DFT results

LiAuS (space group Cmcm, No. 63) by rSCAN (remark: doubtful: it includes the strain energy of another functional's geometry) → formation energy -0.76 eV/atom
Mo2RhNi (space group Pmmn, No. 59) by WC (remark: doubtful: it includes the strain energy of another functional's geometry) → formation energy -0.13 eV/atom
LaCoGa2Bi (space group P4/mmm, No. 123) by PET-OMat-S (machine-learned potential) → formation energy -0.42 eV/atom
ZnCdC2N4 (space group R-3m, No. 166), periodic 1/1 multilayer by DFT-LDA → formation energy -0.14 eV/atom
W6SnPb (space group Pm-3, No. 200), periodic 1/1 multilayer by r²SCAN → formation energy 0.62 eV/atom
WB2 (space group R-3m, No. 166) by r²SCAN → formation energy -0.35 eV/atom
Hg3ZnSeSTe2 (space group P3m1, No. 156), periodic 2/2 multilayer by r²SCAN → formation energy -0.29 eV/atom
ScTiAu2 (space group Pmm2, No. 25), periodic 1/1 multilayer by r²SCAN (remark: doubtful) → formation energy -0.63 eV/atom
HfNbCSe (space group P-6m2, No. 187) by mBEEF → formation energy -0.94 eV/atom
Sr2Rh (space group Fm-3m, No. 225) by WC (remark: doubtful: it includes the strain energy of another functional's geometry) → formation energy -0.09 eV/atom
NbVFe (space group Pmmn, No. 59), periodic 2/2 multilayer by GGA-PBEsol → formation energy -0.08 eV/atom
CoPdPt6Ge4 (space group Pm, No. 6) by optB88-vdW (remark: doubtful: it includes the strain energy of another functional's geometry) → formation energy -0.25 eV/atom
Ba3PtPd4Au4 (space group P2, No. 3), periodic 2/2 multilayer by MS1 (remark: doubtful: it includes the strain energy of another functional's geometry) → formation energy -0.59 eV/atom
Ru3Ir (space group P63/mmc, No. 194) by r²SCAN → formation energy -0.06 eV/atom
La2CuAuIn2Ga4 (space group Pmm2), 2 + 2 superlattice by r²SCAN → formation energy -0.62 eV/atom
Au3GaTe4 (space group I-42m) by OFR2 (remark: doubtful: it includes the strain energy of another functional's geometry) → formation energy -0.10 eV/atom